Calculated properties

formula	symmetry	system	theory	result
ordered GaP0.5As0.5	Pmc21	-	GFN1-xTB (tight binding)	volume 23.2 Å³/atom
cubic cesium lead bromide	-	+5.4% shear strain between [001] and [110]	DFT-PBEsol	energy relative to the unstrained cell 1.473 meV/atom; shear stress 0.216 GPa